{"compound": "Cu2GaAlSe4", "space_group": "I-42m", "method": "MACE-MPA-0 (machine-learned potential)", "elastic modulus C44 [GPa]": 34.24, "polycrystalline Poisson's ratio ν (Hill average)": 0.319, "polycrystalline longitudinal elastic wave velocity vl [km s⁻¹]": 4.362, "polycrystalline transverse sound velocity [km s⁻¹]": 2.249, "Debye temperature (elastic) [K]": 265.9}
{"compound": "BaMgCu2Si2", "space_group": "P-3m1", "method": "MACE-MPA-0 (machine-learned potential)", "elastic modulus C44 [GPa]": 32.85, "polycrystalline Poisson's ratio ν (Hill average)": 0.247, "polycrystalline longitudinal elastic wave velocity vl [km s⁻¹]": 4.874, "polycrystalline transverse sound velocity [km s⁻¹]": 2.825, "Debye temperature (elastic) [K]": 343.2}
{"compound": "HfMoGa", "space_group": "I4mm", "method": "PET-OMat-S (machine-learned potential)", "elastic modulus C44 [GPa]": 75.20, "polycrystalline Poisson's ratio ν (Hill average)": 0.303, "polycrystalline longitudinal elastic wave velocity vl [km s⁻¹]": 4.749, "polycrystalline transverse sound velocity [km s⁻¹]": 2.526, "Debye temperature (elastic) [K]": 324.2}
{"compound": "TaVCrRu", "space_group": "P4mm", "method": "MACE-MPA-0 (machine-learned potential)", "elastic modulus C44 [GPa]": 86.67, "polycrystalline Poisson's ratio ν (Hill average)": 0.314, "polycrystalline longitudinal elastic wave velocity vl [km s⁻¹]": 5.918, "polycrystalline transverse sound velocity [km s⁻¹]": 3.081, "Debye temperature (elastic) [K]": 424.0}
{"compound": "KCuTe", "space_group": "P63/mmc", "method": "PET-OMAD-S (machine-learned potential)", "elastic modulus C44 [GPa]": 12.71, "polycrystalline Poisson's ratio ν (Hill average)": 0.240, "polycrystalline longitudinal elastic wave velocity vl [km s⁻¹]": 3.541, "polycrystalline transverse sound velocity [km s⁻¹]": 2.072, "Debye temperature (elastic) [K]": 225.2}
{"compound": "BeHgSi2P4", "space_group": "I-4", "method": "PET-MAD-S 1.6 (machine-learned potential)", "elastic modulus C44 [GPa]": 66.64, "polycrystalline Poisson's ratio ν (Hill average)": 0.254, "polycrystalline longitudinal elastic wave velocity vl [km s⁻¹]": 6.077, "polycrystalline transverse sound velocity [km s⁻¹]": 3.489, "Debye temperature (elastic) [K]": 433.5}
{"compound": "YAu2Ga3", "space_group": "P6/mmm", "method": "PET-MAD-S 1.6 (machine-learned potential)", "elastic modulus C44 [GPa]": 11.32, "polycrystalline Poisson's ratio ν (Hill average)": 0.410, "polycrystalline longitudinal elastic wave velocity vl [km s⁻¹]": 3.473, "polycrystalline transverse sound velocity [km s⁻¹]": 1.357, "Debye temperature (elastic) [K]": 172.2}
{"compound": "MgNbNi2", "space_group": "P4/mmm", "method": "PBEsol", "elastic modulus C44 [GPa]": 95.28, "polycrystalline Poisson's ratio ν (Hill average)": 0.305, "polycrystalline longitudinal elastic wave velocity vl [km s⁻¹]": 5.452, "polycrystalline transverse sound velocity [km s⁻¹]": 2.888, "Debye temperature (elastic) [K]": 401.6}